Calculated properties

At the transition-state theory on r²SCAN+rVV10 level, one Kr atom in densified SiO₂ glass (single-cell bottleneck in a ring containing 9 silicon and 9 oxygen atoms, center-to-nearest-atom distance 2.16 Å in the pristine glass, closest approach 2.62 Å between Kr and O) (remark: not checked against measurements; the glass is a bond-switching model; uncertain by an order of magnitude or more; a real film may be far more permeable) shows a log10(P in mol/m/s/Pa) for the given cell, dilute-gas regime, 25 °C of -66.9, a log10(P in mol/m/s/Pa) for the given cell, dilute-gas regime, 200 °C of -47.6, a log10(P in mol/m/s/Pa) for the given cell, dilute-gas regime, 400 °C of -37.8 and a log10(P in mol/m/s/Pa) for the given cell, dilute-gas regime, 900 °C of -27.8.

At the transition-state theory on r²SCAN on r²SCAN+rVV10 geometries level, one Cl2 molecule in organosilicate glass (SiCOH) with 25% of the bridging O atoms replaced by CH₂ (Si₃₂C₁₆O₄₈H₃₂ supercell) (remark: not checked against measurements; the glass is a bond-switching model; for the intact gas, which may also react with the glass; may be too low, as a cell with no path isn't counted; uncertain by an order of magnitude or more; a real film may be far more permeable; in some cells one of the path's saddles is unconfirmed, so the barrier may be too low) shows a log10 P (P in mol m⁻¹ s⁻¹ Pa⁻¹, dilute gas, 200 °C, median of 2 cells) of -46.1 and a log10 P (P in mol m⁻¹ s⁻¹ Pa⁻¹, dilute gas, 400 °C, median of 2 cells) of -37.1.

At the transition-state theory on rev-vdW-DF2 on r²SCAN+rVV10 geometries level, one He atom in porous carbon-doped oxide (SiCOH) with a methyl-to-silicon ratio of 2:3 (Si₂₇C₁₈O₄₅H₅₄ supercell) (remark: not checked against measurements; the glass is a bond-switching model; may be far too high, as there is hardly a barrier; uncertain by an order of magnitude or more; a real film may be far more permeable; in some cells the top is approximate, as no saddle converged) shows a log10 P (P in mol m⁻¹ s⁻¹ Pa⁻¹, dilute gas, 25 °C, median of 5 cells) of -11.7, a log10 P (P in mol m⁻¹ s⁻¹ Pa⁻¹, dilute gas, 200 °C, median of 5 cells) of -11.7 and a log10 P (P in mol m⁻¹ s⁻¹ Pa⁻¹, dilute gas, 400 °C, median of 5 cells) of -11.7.

At the transition-state theory on r²SCAN+rVV10 level, one triplet O2 molecule in amorphous SiBCN with 8 at.% H (Si₂₈B₂₄N₅₄C₈H₁₀ model) (at the diffusion bottleneck of one supercell, ring containing 7 Si, 4 B and 11 N, centred 1.86 Å from the nearest atom of the undistorted network, closest approach O···H 2.14 Å) (remark: not checked against measurements; the glass is a bond-switching model; the search can miss sites where the gas takes an electron or reacts; for the intact gas, which may also react with the glass; uncertain by an order of magnitude or more; a real film may be far more permeable) shows a log10(P in mol/m/s/Pa) for the given cell, dilute-gas regime, 200 °C of -23.6 and a log10(P in mol/m/s/Pa) for the given cell, dilute-gas regime, 400 °C of -21.1.

At the transition-state theory on r²SCAN+rVV10 level, one triplet O2 molecule in Si₄₂C₁₀O₆₄ model of amorphous silicon oxycarbide containing 9 at.% carbon and no hydrogen (at the diffusion bottleneck of one model cell, within a ring of 12 silicon, 1 carbon and 11 oxygen atoms, centred 2.94 Å from the nearest atom of the undistorted glass, with a closest contact of 2.63 Å between O and O) (remark: not checked against measurements; the glass is a bond-switching model; the search can miss sites where the gas takes an electron or reacts; the barrier is only a lower bound for its path; uncertain by an order of magnitude or more; a real film may be far more permeable) shows a log10(P in mol/m/s/Pa) for the given cell, dilute-gas regime, 25 °C of -15.2, a log10(P in mol/m/s/Pa) for the given cell, dilute-gas regime, 200 °C of -14.9, a log10(P in mol/m/s/Pa) for the given cell, dilute-gas regime, 400 °C of -14.6 and a log10(P in mol/m/s/Pa) for the given cell, dilute-gas regime, 900 °C of -14.2.